First-principles data

formula  space group  theory  square root of the Fermi-surface average of v_F² [10⁵ m/s]  intraband plasma frequency for a-axis polarisation [eV]  b-axis plasma frequency [eV]  plasma frequency along the c axis [eV]
CaNiIn2  Cmcm  r2SCAN  6.10  4.63  3.71  5.24